Calculated properties

Formula, Space group, Theory, Result
BaTiCuAs2 (barium titanium copper arsenide), I-4m2, r2SCAN, imaginary part of the interband dielectric function at 3 eV 11; imaginary part of the interband dielectric function at 5 eV 9.8
Dy3Tl5 intermetallic, Cmcm, r2SCAN, imaginary part of the interband dielectric function at 0.5 eV 79; imaginary part of the interband dielectric function at 0.75 eV 51; imaginary part of the interband dielectric function at 1 eV 45; imaginary part of the interband dielectric function at 1.25 eV 36; imaginary part of the interband dielectric function at 1.5 eV 30; imaginary part of the interband dielectric function at 2 eV 21
RbPdTe (rubidium palladium telluride), C2/m, r²SCAN+rVV10, imaginary part of the interband dielectric function at 0.5 eV 2.4; imaginary part of the interband dielectric function at 0.75 eV 3.4; imaginary part of the interband dielectric function at 1 eV 3.1; imaginary part of the interband dielectric function at 1.25 eV 1.8; imaginary part of the interband dielectric function at 1.5 eV 0.99; imaginary part of the interband dielectric function at 2 eV 1.6
Cu5Ge (copper germanide), C2/m, r2SCAN, imaginary part of the interband dielectric function at 0.5 eV 59; imaginary part of the interband dielectric function at 0.75 eV 39; imaginary part of the interband dielectric function at 1 eV 28; imaginary part of the interband dielectric function at 1.25 eV 21; imaginary part of the interband dielectric function at 1.5 eV 13; imaginary part of the interband dielectric function at 2 eV 11
SrTiPt2Al intermetallic, I-4m2, r2SCAN, imaginary part of the interband dielectric function at 0.5 eV 61; imaginary part of the interband dielectric function at 0.75 eV 24; imaginary part of the interband dielectric function at 1 eV 26; imaginary part of the interband dielectric function at 1.25 eV 20; imaginary part of the interband dielectric function at 1.5 eV 16; imaginary part of the interband dielectric function at 2 eV 17
La2Ni4InP3 (lanthanum nickel indium phosphide), P-4m2, r2SCAN, imaginary part of the interband dielectric function at 0.5 eV 58; imaginary part of the interband dielectric function at 0.75 eV 29; imaginary part of the interband dielectric function at 1 eV 18; imaginary part of the interband dielectric function at 1.25 eV 17; imaginary part of the interband dielectric function at 1.5 eV 16; imaginary part of the interband dielectric function at 2 eV 15
Ti2Rh9Zn, P4/mmm, r2SCAN, imaginary part of the interband dielectric function at 3 eV 26; imaginary part of the interband dielectric function at 5 eV 6.4
ScPdPtAg intermetallic, Pmmm, r2SCAN, imaginary part of the interband dielectric function at 0.5 eV 6.1; imaginary part of the interband dielectric function at 0.75 eV 18; imaginary part of the interband dielectric function at 1 eV 25; imaginary part of the interband dielectric function at 1.25 eV 34; imaginary part of the interband dielectric function at 1.5 eV 39; imaginary part of the interband dielectric function at 2 eV 37
ScRhAl2 intermetallic, Cmcm, r2SCAN, imaginary part of the interband dielectric function at 0.5 eV 56; imaginary part of the interband dielectric function at 0.75 eV 43; imaginary part of the interband dielectric function at 1 eV 29; imaginary part of the interband dielectric function at 1.25 eV 27; imaginary part of the interband dielectric function at 1.5 eV 22; imaginary part of the interband dielectric function at 2 eV 14
CaMg3 intermetallic, Cmcm, r2SCAN, imaginary part of the interband dielectric function at 0.5 eV 147; imaginary part of the interband dielectric function at 0.75 eV 53; imaginary part of the interband dielectric function at 1 eV 25; imaginary part of the interband dielectric function at 1.25 eV 23; imaginary part of the interband dielectric function at 1.5 eV 13; imaginary part of the interband dielectric function at 2 eV 7.5
RhTe2 (rhodium telluride), Pa-3, r2SCAN, imaginary part of the interband dielectric function at 0.5 eV 39; imaginary part of the interband dielectric function at 0.75 eV 22; imaginary part of the interband dielectric function at 1 eV 13; imaginary part of the interband dielectric function at 1.25 eV 9.3; imaginary part of the interband dielectric function at 1.5 eV 9.1; imaginary part of the interband dielectric function at 2 eV 19
HfRhPt2, P4/mmm, r2SCAN, imaginary part of the interband dielectric function at 3 eV 30; imaginary part of the interband dielectric function at 5 eV 11
Pd2Al, Pnma, r2SCAN, imaginary part of the interband dielectric function at 0.5 eV 77; imaginary part of the interband dielectric function at 0.75 eV 43; imaginary part of the interband dielectric function at 1 eV 31; imaginary part of the interband dielectric function at 1.25 eV 33; imaginary part of the interband dielectric function at 1.5 eV 27; imaginary part of the interband dielectric function at 2 eV 16
Sr2Ir2In3Sn, Cm, r2SCAN, imaginary part of the interband dielectric function at 3 eV 11; imaginary part of the interband dielectric function at 5 eV 5.9
ScNb4S8 (scandium niobium sulfide), P6_3/mmc, r2SCAN, imaginary part of the interband dielectric function at 3 eV 9.1; imaginary part of the interband dielectric function at 5 eV 11
Cu12Ga3Ge (copper gallium germanide), P4/mmm, r2SCAN, imaginary part of the interband dielectric function at 3 eV 6.8; imaginary part of the interband dielectric function at 5 eV 6.8
C15 Al2La, -, r2SCAN, imaginary part of the interband dielectric function at 0.5 eV 71; imaginary part of the interband dielectric function at 0.75 eV 68; imaginary part of the interband dielectric function at 1 eV 48; imaginary part of the interband dielectric function at 1.25 eV 41; imaginary part of the interband dielectric function at 1.5 eV 35; imaginary part of the interband dielectric function at 2 eV 24
Ba3Ta2S7, Cmmm, r²SCAN+rVV10, imaginary part of the interband dielectric function at 3 eV 8.5; imaginary part of the interband dielectric function at 5 eV 5.1
CaIn2Sb2 (calcium indium antimonide), R-3m, r²SCAN+rVV10, imaginary part of the interband dielectric function at 3 eV 22; imaginary part of the interband dielectric function at 5 eV 7.4
V7Ru6B8 (vanadium ruthenium boride), P6/m, r2SCAN, imaginary part of the interband dielectric function at 0.5 eV 88; imaginary part of the interband dielectric function at 0.75 eV 47; imaginary part of the interband dielectric function at 1 eV 43; imaginary part of the interband dielectric function at 1.25 eV 47; imaginary part of the interband dielectric function at 1.5 eV 40; imaginary part of the interband dielectric function at 2 eV 34
TaPd2Pt8 intermetallic, C2/m, r2SCAN, imaginary part of the interband dielectric function at 3 eV 16; imaginary part of the interband dielectric function at 5 eV 6.3
CaPd4Zn2Ga intermetallic, R-3m, r2SCAN, imaginary part of the interband dielectric function at 0.5 eV 71; imaginary part of the interband dielectric function at 0.75 eV 42; imaginary part of the interband dielectric function at 1 eV 18; imaginary part of the interband dielectric function at 1.25 eV 10; imaginary part of the interband dielectric function at 1.5 eV 10; imaginary part of the interband dielectric function at 2 eV 9.4
HfZrNi2 intermetallic, Amm2, r2SCAN, imaginary part of the interband dielectric function at 3 eV 16; imaginary part of the interband dielectric function at 5 eV 9.8
Pd2Pt3Ga intermetallic, C2/m, r2SCAN, imaginary part of the interband dielectric function at 3 eV 11; imaginary part of the interband dielectric function at 5 eV 5.7
SrCa3Ni intermetallic, Pmn2_1, r²SCAN+rVV10, imaginary part of the interband dielectric function at 3 eV 3.1; imaginary part of the interband dielectric function at 5 eV 1.6
YCuAu, Cmcm, r2SCAN, imaginary part of the interband dielectric function at 3 eV 11; imaginary part of the interband dielectric function at 5 eV 7.1
CoNi5Zn4 intermetallic, P4/mmm, r2SCAN, imaginary part of the interband dielectric function at 0.5 eV 86; imaginary part of the interband dielectric function at 0.75 eV 50; imaginary part of the interband dielectric function at 1 eV 37; imaginary part of the interband dielectric function at 1.25 eV 30; imaginary part of the interband dielectric function at 1.5 eV 24; imaginary part of the interband dielectric function at 2 eV 16
HfIr3B4 (hafnium iridium boride), P6_3/m, r2SCAN, imaginary part of the interband dielectric function at 3 eV 17; imaginary part of the interband dielectric function at 5 eV 12
AuGa intermetallic, I4/mcm, r2SCAN, imaginary part of the interband dielectric function at 0.5 eV 48; imaginary part of the interband dielectric function at 0.75 eV 28; imaginary part of the interband dielectric function at 1 eV 18; imaginary part of the interband dielectric function at 1.25 eV 17; imaginary part of the interband dielectric function at 1.5 eV 22; imaginary part of the interband dielectric function at 2 eV 25
Ba2InO6Te, Fm-3m, r2SCAN, imaginary part of the interband dielectric function at 3 eV 0.37; imaginary part of the interband dielectric function at 5 eV 0.91
MgGaAl14 intermetallic, Amm2, r2SCAN, imaginary part of the interband dielectric function at 0.5 eV 221; imaginary part of the interband dielectric function at 0.75 eV 115; imaginary part of the interband dielectric function at 1 eV 117; imaginary part of the interband dielectric function at 1.25 eV 64; imaginary part of the interband dielectric function at 1.5 eV 37; imaginary part of the interband dielectric function at 2 eV 15
Pd4Cu3Ga intermetallic, I4/mmm, r2SCAN, imaginary part of the interband dielectric function at 0.5 eV 38; imaginary part of the interband dielectric function at 0.75 eV 39; imaginary part of the interband dielectric function at 1 eV 37; imaginary part of the interband dielectric function at 1.25 eV 30; imaginary part of the interband dielectric function at 1.5 eV 26; imaginary part of the interband dielectric function at 2 eV 17